At the r²SCAN level, Ni9CuSn2 [P4/mmm] shows a magnetization of 0.23 T and a spin polarization at the Fermi level of -69 %.